According to PBEsol, the (110) surface of IrPd (space group P4/mmm) (7.8 Å film) has a work function of 5.36 eV.

At the PBE level, Fe6Co4NiPt (space group C2/m) shows a formation energy of -0.02 eV per atom.